First-principles data

AsVO4 (space group Cmcm) by LDA+U => hole mass (harmonic mean over directions) 2.367 m_e, largest spin moment on one atom 1.878 μB